DFT results

Within DFT-PBE, a two-dimensional (2D) nanosheet of GaS is found to have a mean nearest-neighbour (NN) spacing of 2.358 Å, a z_max − z_min of the atomic positions of 4.644 Å, an a-axis length of 3.624 Å and a ⟨dNN⟩ (S site, 3-fold coordination) of 2.358 Å.